Calculated properties

[HSE06] Cu2 Ge1 Mn1 S4 in I-42m, -1% biaxial strain in the (001) plane: calculated energy band gap = 1.65 eV; vs lab value: unstrained Cu2 Ge1 Mn1 S4 (Pmn21): band gap = 1.9 eV